* RbMoO(PO4)Cl [No. 129]: r2SCAN+U mass density 3.43 g/cc, signed distance to the hull of all other phases (positive above) -14 meV atom⁻¹
* RbPd2Tl9 [No. 191]: DFT (r2SCAN) mass density 10.12 g/cc, signed distance to the hull of all other phases (positive above) 3 meV atom⁻¹, E_coh per atom 2.43 eV per atom, density of states at the Fermi level 0.35 per eV per atom
* PdSbTe [P213]: rev-vdW-DF2 mass density 8.19 g/cc, signed distance to the hull of all other phases (positive above) -30 meV atom⁻¹, density of states at the Fermi level 0.46 per eV per atom
* SrGa5 [No. 191]: DFT (r2SCAN) mass density 5.76 g/cc, signed distance to the hull of all other phases (positive above) 139 meV atom⁻¹, E_coh per atom 2.93 eV per atom, density of states at the Fermi level 0.46 per eV per atom
* HgSnS3 [No. 11]: DFT (r2SCAN) mass density 5.66 g/cc, signed distance to the hull of all other phases (positive above) 41 meV atom⁻¹, E_coh per atom 2.87 eV per atom
* Sc4CO [Imma]: DFT (r2SCAN) mass density 3.52 g/cc, signed distance to the hull of all other phases (positive above) 48 meV atom⁻¹, E_coh per atom 5.81 eV per atom, density of states at the Fermi level 0.68 per eV per atom
* BaNd2Mn2O7 [No. 139]: DFT (r2SCAN) mass density 6.90 g/cc, signed distance to the hull of all other phases (positive above) 5 meV atom⁻¹, density of states at the Fermi level 0.08 per eV per atom
* RaY2O2 [I4/mmm]: r2SCAN+rVV10 mass density 4.94 g/cc, signed distance to the hull of all other phases (positive above) 115 meV atom⁻¹, E_coh per atom 5.71 eV per atom, density of states at the Fermi level 0.46 per eV per atom